Calculated properties

| crystal | space group | case | theory | remark | energy cost of the most favourable interchange of two atoms of different species [eV] |
|---|---|---|---|---|---|
| CsBiTe2 | P63/mmc | elements: metals | r2SCAN+rVV10 | - | 2.24 |
| Tb2MoSi2 | C2/m | elements: metals | r²SCAN | - | 1.91 |
| Co2TiSi | P63/mmc | - | r²SCAN | - | 1.13 |
| RbScTe2 | R-3m | elements: metals | r2SCAN+rVV10 | - | 3.79 |
| Zr2N2Po | P21/m | elements: metals | r²SCAN | another defect is cheaper | 10.90 |
| Li2Ni2Mo3O12 | C2/c | elements: metals | r2SCAN+U | - | 0.25 |
| Zr2N2Te | C2/c | elements: metals | r²SCAN | another defect is cheaper | 11.08 |
| Ba4Sb2O | I4mm | elements: metals | r²SCAN | another defect is cheaper | 6.62 |
| Nb5Ge3 | I4/mcm | elements: metals | PBEsol | - | 3.37 |
| Cs3YAs2 | Ibam | elements: metals | r²SCAN | another defect is cheaper | 3.20 |
| BaMg2Bi2 | P-3m1 | elements: metals | r2SCAN+rVV10 | - | 2.99 |
| VCuSi | P4/nmm | elements: metals | LDA | - | 2.00 |
| CaNi5 | F-43m | - | r²SCAN | - | -0.35 |
| YSc2Si2 | I4/mmm | elements: metals | r²SCAN | - | 1.49 |
| Ba2AgHfAsO3 | P4/nmm | elements: metals | r²SCAN | - | 2.50 |
| CdIn2GeN4 | I-42m | - | HSE06 | - | 0.54 |
| TaRu3 | Pm-3m | - | r²SCAN | - | 1.04 |
| Li4Ti5O12 | C2/c | elements: metals | HSE06 | - | -0.19 |
| AcWN3 | Pca21 | elements: metals | HSE06 | - | 7.67 |
| RbCu2VSeS3 | Ama2 | elements: metals | r²SCAN | - | 2.36 |
| CsAuIn2S4 | P-3m1 | elements: metals | r2SCAN+rVV10 | - | 2.25 |
| Mo3Si4 | I4/mmm | elements: metals | r²SCAN | - | 3.81 |
| Mn3Ir5 | Cmmm | - | r²SCAN | - | -0.07 |
| TcAl6 | Cmcm | elements: metals | r²SCAN | - | 1.76 |
| Pr2ZrS5 | Pnma | elements: metals | r²SCAN | - | 1.62 |
| SrSnAs2 | I4/mcm | elements: metals | r2SCAN+rVV10 | - | 1.98 |
| Ca2ZrO4 | Pbam | - | r²SCAN | - | 1.19 |
| AgHg2InS4 | Cm | - | r2SCAN+rVV10 | - | -0.07 |
| SrCu2Al2 | I4/mmm | elements: metals | r²SCAN | - | 0.58 |
| TaMnRu2 | Fm-3m | elements: metals | r²SCAN | - | 0.05 |
| Co7Ge4 | P63/mmc | elements: metals | r²SCAN | - | 0.86 |
| PbFe7(SO4)8(OH)7·H2O | P1 | elements: metals | r2SCAN+U+rVV10 | - | 0.05 |